| compound | case | functional | result |
|---|---|---|---|
| La:HfO2, monoclinic P21/c, with 12.5% of the cations replaced by La filling adjacent cation planes one by one perpendicular to the polar-phase a axis, and compensating vacancies on 3.12% of the O sites | no external stress, supercell composition Hf28La4O62 | r2SCAN+rVV10 | average Bader charge of La 2.14 e; average Bader charge of Hf 2.71 e; average Bader charge of O -1.36 e |
| polar orthorhombic Hf0.5Zr0.5O2 (space group Pca2_1) with 3.12% of the cations replaced by La and 3.12% by P | fully relaxed, single Hf15Zr15LaPO64 SQS | r2SCAN+rVV10 | average Bader charge of La 2.15 e; average Bader charge of Hf 2.73 e; average Bader charge of Zr 2.69 e; average Bader charge of P 3.84 e; average Bader charge of O -1.36 e |
| tetragonal (P42/nmc) Hf0.5Zr0.5O2:La,H with La at a cation-site fraction of 3.12% and H at an anion-site fraction of 1.56% | fully relaxed, single Zr16Hf15LaO63H SQS | r2SCAN+rVV10 | average Bader charge of La 2.12 e; average Bader charge of Hf 2.74 e; average Bader charge of Zr 2.69 e; average Bader charge of O -1.36 e; average Bader charge of H -0.61 e |